Fr2WF7 (space group C2/c) was studied in r²SCAN+U, where its formation energy from the elements equals -2.97 eV/atom.

RbPb2NpBr8 (space group P2/m) was studied in r²SCAN+U, where its formation energy from the elements equals -1.49 eV/atom.

SiP2O7 (space group P21/c) was studied in r²SCAN, where its formation energy from the elements equals -2.44 eV/atom.

K2Pu3O8(TeO3)2 (space group P-1) was studied in r²SCAN+U, where its formation energy from the elements equals -2.24 eV/atom.

HfCoNiSi2 (space group I-4m2) was studied in r²SCAN, where its formation energy from the elements equals -0.73 eV/atom.

Within r²SCAN, Mg5NiPt4 (space group P4/mmm) is found to have a formation energy from the elements of -0.74 eV/atom.

Ba2U2O7 (space group Imma) was studied in r²SCAN+U, where its formation energy from the elements equals -3.54 eV/atom. As measured, Ba2U2O7 (phase not stated) has a formation enthalpy of -3740 kJ/mol (298.15 K, solution calorimetry).

Within r²SCAN, NdNiSi2 (space group Cmcm) is found to have a formation energy from the elements of -0.85 eV/atom.